Computed values

NiSi (space group Pnma), randomly placed V atoms on Ni sites, 3.1 per 100 lattice sites, or 6% of the Ni sites, begun with parallel moments; PBEsol; approximate percentage of the projected density of states at EF on Ni atoms: 66 %; approximate percentage of the projected density of states at EF on Si atoms: 16 %; approximate percentage of the projected density of states at EF on V atoms: 18 %
silicon nitride wet-etch step in which aqueous HF with H₃PO₄ breaks the Si-N bond of the model cluster Si(NH₂)F₂-N(SiH₃)₂, 3 further explicit waters, etchant at 1 mol/L, its parts already together, associative path; LC-ωPBE-D3(BJ)/SMD//B3LYP-D4 (remark: this method missed its lab check; a structure keeps a stray imaginary mode); second-intermediate free energy referenced to the free reactants (adduct, 25 °C): -47.3 kJ mol⁻¹
polar orthorhombic Hf₀.₅Zr₀.₅O₂ (space group Pca2_1) with 3.12% of the cations replaced by Si and 3.12% by Ce, stress-free, one quasi-random Hf15Zr15SiCeO64 cell, uniform polarization reversal through the tetragonal structure; r²SCAN (remark: the same calculation in r2SCAN+rVV10 missed its lab check; the tetragonal structure is distorted; real films switch at far lower fields); intrinsic coercive field from the maximum slope of the switching path, forward: 10.2 MV/cm; intrinsic coercive field from max. dE/dP along the path, backward switching: 8.8 MV/cm
transition state of the gas-phase abstraction Cu(P(CH3)3)Cp + NH2 → Cu(P(CH2)(CH3)2)Cp + NH3, doublet path; ωB97X-D3(BJ); breaking C–H bond length: 1.51 Å; MBO of the breaking C–H bond: 0.50; bond-forming N···H distance: 1.25 Å; BO_Mayer(N–H) of the forming bond: 0.49
bare W(110) slab, Si atom (bonded to 4 Cl) of intact adsorbed SiCl4, coverage 0.88 per nm²; r²SCAN ΔSCF on r²SCAN+rVV10 geometries (remark: its lab check passed, but had no case like this; at best metastable, as a reacted form is lower); Si 2p3/2 binding energy (referenced to the Fermi level, calibrated to one measured line): 103.29 eV
N on Si's site near the interface of SiO2 on Si(001) (model 2), 0.8 Å into the amorphous SiO2 from interface 1; HSE06 (remark: one site in one model; a metastable level; includes a wider rearrangement of the stack; this method missed its lab check); E(0/-1) − EV, with EV of Si: 0.10 eV
bare Rh(111) slab, surface Rh atom (bonded to 9 Rh, and to C of the adsorbate; 0.1 Å above the adsorbate-free surface's top heavy atom; one of 2 alike) beside the adsorbed product of the step Ni(CO)4 → Ni(CO)3* + CO*, coverage 1.01 per nm²; RPBE ΔSCF on r²SCAN+rVV10 geometries (remark: its lab check passed, but had no case like this; the product may have lower forms); Rh 3d5/2 binding energy (referenced to the Fermi level, calibrated to one measured line): 306.91 eV; binding energy offset of the rhodium 3d5/2 photoemission peak from the substrate's own peak: -0.31 eV
gaseous GaMe2(NEtMe), name: (ethylmethylamido)dimethylgallium; G0W0@ωB97X-D3(BJ)//ωB97X-D3(BJ) (remark: not checked against measurements); BE of occupied level 14 (levels counted from the highest, degeneracies grouped): 22.0 eV; BE of occupied level 15 (levels counted from the highest, degeneracies grouped): 23.6 eV; BE of occupied level 16 (levels counted from the highest, degeneracies grouped): 25.2 eV; BE of occupied level 17 (levels counted from the highest, degeneracies grouped): 27.2 eV
TaCl5 adsorbed on bare wurtzite ZnO(10-10), coverage 0.75 per nm², intact; r²SCAN+rVV10 (remark: at best metastable, as a reacted form is lower in r2SCAN+rVV10; a bond of the surface opens); q_ads (Bader, net): -0.17 e; vacuum level shift upon adsorption: 0.86 eV
reactant adduct in the vapor-phase protolysis step Ta(NH₂)Br₄ + NH₃ → Ta(NH₂)₂Br₃ + HBr, singlet; PBE0-D3(BJ)//ωB97X-D3(BJ) (remark: not checked against measurements); ΔH(298 K) relative to separated reactants: -95.8 kJ mol⁻¹
Ge vacancy with added H near the interface of pseudomorphic Si0.5Ge0.5 on Si(001), 3.5 Å into the Si0.5Ge0.5 from interface 1; r²SCAN (remark: one site in one model; a nearby site is lower; a lower state of another sort isn't counted; not checked against measurements); binding energy of H relative to a free H atom (positive if bound), charge state 0 before and after binding: 2.86 eV; binding energy with respect to free atomic hydrogen (positive if favorable) for a Fermi level at the Si₀.₅Ge₀.₅ valence band edge: 2.86 eV
inward transport of hydrogen atoms at the (111)-oriented palladium surface, the most weakly bound atom of an adsorbed layer of 10.1 H atoms/nm² (6 per cell), with the others left on the surface, from its most stable site up to 2.15 Å deep to that 2.15 to 4.3 Å deep, no tunneling; BEEF-vdW + harmonic transition-state theory on rescaled rev-vdW-DF2 geometries and vibrations (remark: not checked against measurements); lg(k/s⁻¹) at 200 °C: 10.2; lg(k/s⁻¹) at 300 °C: 10.6; lg(k/s⁻¹) at 400 °C: 10.9